Calculated properties

Within HSE06, a Sc_Hf center in orthorhombic HfO2 (Pca2_1) (charge +1, spin 1, about C1 symmetry, nucleus: O with 3 Hf at 2.02 to 2.22 Å, 2.57 Å from the atom with the most spin) (remark: a lower, rearranged state exists; the electron may be partly the host's own) is found to have an oxygen-17 hyperfine interaction tensor eigenvalue closest to zero of 0.19 MHz, a ¹⁷O principal hyperfine coupling constant (middle by magnitude) of 0.33 MHz, a ¹⁷O HFC principal value A_ii (greatest in magnitude) of -22.0 MHz and a core-polarization contribution to the ¹⁷O isotropic hyperfine coupling constant of 6.23 MHz.

The N_O–Y_Zr complex in ordered Hf0.5Zr0.5O2 (Pc) (polar orthorhombic phase, Hf and Zr in alternate (001) planes, charge +3, spin 1/2, on the O site with 1 Hf and 2 Zr at a mean 2.11 Å, about C1 symmetry, nucleus: O with 1 N at 1.35 Å, 1 Zr at 2.24 Å, 1 Hf at 2.30 Å and 1 Y at 2.45 Å, 1.35 Å from the atom with the most spin) was studied in HSE06, where its oxygen-17 hyperfine interaction tensor eigenvalue closest to zero equals 6.22 MHz, its ¹⁷O principal hyperfine coupling constant (middle by magnitude) equals 8.86 MHz, its ¹⁷O HFC principal value A_ii (greatest in magnitude) equals -65.4 MHz and its core-polarization contribution to the ¹⁷O isotropic hyperfine coupling constant equals 17.8 MHz.

Within HSE06, Ca on Al's site next to a vacancy of O in α-Al2O3 (R-3c) (charge 0, spin 1/2, about C1 symmetry, nucleus: O with 4 Al at 1.87 to 2.04 Å, 1.95 Å from the atom with the most spin) is found to have an oxygen-17 hyperfine interaction tensor eigenvalue closest to zero of -16.5 MHz, a ¹⁷O principal hyperfine coupling constant (middle by magnitude) of -16.6 MHz, a ¹⁷O HFC principal value A_ii (greatest in magnitude) of -29.7 MHz and a core-polarization contribution to the ¹⁷O isotropic hyperfine coupling constant of 3.13 MHz.